Computed values

Q: What does LDA give for a neutral N interstitial in wurtzite AlN (P63mc) (36-atom cell)?
A: The net spin moment of the cell is 1 μB and the largest spin moment on one atom is 0.467 μB.

Q: What does HSE06@PBE give for the (110) surface of zincblende silicon carbide (12.4 Å film, hydrogen-capped)?
A: The electron affinity is 2.9 eV.